Simulation summary

Calculations on Sc substituting for Sn in rutile tin dioxide [P4<sub>2</sub>/mnm, no. 136] (charge +1, spin 1, about C2v symmetry, nucleus: Sn with 6 O at 2.01 to 2.18 Å, 2.18 Å from the atom with the most spin, mean of 2 alike) with HSE06 (remark: the isotropic part lacks core polarization) yield an isotropic ¹¹⁹Sn hyperfine coupling constant A<sub>iso</sub> of 54.4 MHz and an anisotropic ¹¹⁹Sn hyperfine coupling constant b (A∥ = a + 2b) of 2.81 MHz.